Calculated properties

MACE-MPA-0 (machine-learned potential) run on Fe3Ni4 (space group R-3m) finished: formation energy = 0.00 eV/atom
DFT-HSE06 run on tetragonal ordered Sc0.5Al0.5N (space group P4/mmm) finished: computed band gap = 1.81 eV